crystal	symmetry	method	result
BNaO8S2	P2/c	DFT (r2SCAN)	elastic constant (C46) 2.6 GPa
CoPtZr4	I422	DFT (r2SCAN)	elastic constant (C11) 171 GPa; elastic constant (C12) 147 GPa; elastic constant (C13) 83.0 GPa; elastic constant (C33) 164 GPa; elastic constant (C44) 27.4 GPa; elastic constant (C66) 12.5 GPa
Ca2PtZn	P21/m	DFT (r2SCAN)	elastic constant (C46) 0.4 GPa
CaPtF6	P-31c	DFT (r2SCAN)	elastic constant (C11) 30.9 GPa; elastic constant (C12) 12.8 GPa; elastic constant (C13) 21.2 GPa; elastic constant (C33) 55.9 GPa; elastic constant (C44) 26.2 GPa; elastic constant (C15) -8.0 GPa
C3H7CdNO6	Pna21	r2SCAN+rVV10	elastic constant (C11) 40.6 GPa; elastic constant (C12) 19.4 GPa; elastic constant (C13) 21.2 GPa; elastic constant (C22) 50.8 GPa; elastic constant (C23) 17.6 GPa; elastic constant (C33) 40.1 GPa
Na2Ca3Br6Cl2	R-3m	r2SCAN+rVV10	elastic constant (C11) 33.0 GPa; elastic constant (C12) 13.0 GPa; elastic constant (C13) 10.4 GPa; elastic constant (C33) 33.9 GPa; elastic constant (C44) 4.0 GPa; elastic constant (C14) -1.0 GPa
BaO5RhSr2	Immm	DFT (r2SCAN)	elastic constant (C44) 69.1 GPa; elastic constant (C55) 56.5 GPa; elastic constant (C66) 31.6 GPa
LaMg2Si2	I4/mmm	DFT (r2SCAN)	elastic constant (C11) 135 GPa; elastic constant (C12) 35.3 GPa; elastic constant (C13) 40.1 GPa; elastic constant (C33) 122 GPa; elastic constant (C44) 43.6 GPa; elastic constant (C66) 56.2 GPa